DFT results

Compound & Method & Remark & Result \\
\hline
cubic TaN(100) covered by tetragonal MoO$_{2}$(001) & r²SCAN+rVV10 & - & work per unit area to separate the interface into two free surfaces 2.61 J m-2; shortest interfacial contact distance 1.89 Å; work function difference (film minus the substrate) 1.23 eV \\
Bi$_{2}$Te$_{2}$Se(0001) covered by YB$_{2}$(10$\bar{1}$0) & r²SCAN+rVV10 & this method failed a lab check: work of separation & work per unit area to separate the interface into two free surfaces 1.55 J m-2 \\
AlF$_{3}$(11$\bar{2}$0) covered by NdMg$_{2}$(110) & r²SCAN+rVV10 & this method failed a lab check: work of separation & work per unit area to separate the interface into two free surfaces 0.878 J m-2 \\
InTaO$_{4}$(110) covered by Ni$_{3}$Se$_{2}$(01$\bar{1}$2) & r²SCAN+rVV10 & this method failed a lab check: work of separation & work per unit area to separate the interface into two free surfaces 0.630 J m-2 \\
β-YF3-structured YF$_{3}$(001)–Au(111) interface & r²SCAN+rVV10 & this method failed a lab check: a work of adhesion's change between two substrates & reversible work per unit area to separate the interface into two free surfaces 0.520 J m-2; effective work of adhesion min(W$_{sep}$, 2γ_metal) 0.520 J m-2; equilibrium wetting angle θ$_{eq}$ 125 deg \\
WC(10$\bar{1}$0) covered by Co$_{2}$FeSi(111), fit 4 & r²SCAN+rVV10 & - & work per unit area to separate the interface into two free surfaces 5.08 J m-2; shortest interfacial contact distance 1.88 Å; work function difference (film minus the substrate) -0.847 eV \\
P63/mmc Ru2B3(10-10) on P63/mmc Mg(10-11) & r²SCAN+rVV10 & - & work per unit area to separate the interface into two free surfaces 2.99 J m-2; shortest interfacial contact distance 2.33 Å; work function difference (film minus the substrate) 1.24 eV \\
hexagonal CdSe(10$\bar{1}$0) covered by YGa$_{2}$(11$\bar{2}$0) & r²SCAN+rVV10 & this method failed a lab check: work of separation & work per unit area to separate the interface into two free surfaces 1.13 J m-2 \\
R-3m NaTlO2(10-14) on Fd-3m Si(111) & r²SCAN+rVV10 & - & work per unit area to separate the interface into two free surfaces 3.49 J m-2; shortest interfacial contact distance 1.60 Å; interfacial dipole -1.19 eV \\
F-43m AlP(110) on R3m InGaZnO4(11-20) & r²SCAN+rVV10 & - & work per unit area to separate the interface into two free surfaces 1.38 J m-2; shortest interfacial contact distance 1.71 Å; interfacial dipole 0.798 eV \\
Co$_{2}$FeAl(110) covered by ScPt$_{3}$(110) & r²SCAN+rVV10 & - & work per unit area to separate the interface into two free surfaces 4.66 J m-2; shortest interfacial contact distance 2.48 Å; work function difference (film minus the substrate) -0.0277 eV \\
W(110) on Ti-ended Ti2AlC(0001) (211 MAX structure) & r²SCAN+rVV10 & - & reversible work per unit area to separate the interface into two free surfaces 5.85 J m-2; effective work of adhesion min(W$_{sep}$, 2γ_metal) 5.85 J m-2; equilibrium wetting angle θ$_{eq}$ 60.3 deg; vertical distance across the interface 2.34 Å \\